Calculated properties

SnGe5 (P3m1) by HSE06 (remark: doubtful: it includes the strain energy of another functional's geometry) -> E_f 0.05 eV per atom
TiTa4Mo (C2/m), uniaxial [100] strain of -1.5% by PET-OMat-S (machine-learned potential) -> cell volume per atom 17.5 Å³ per atom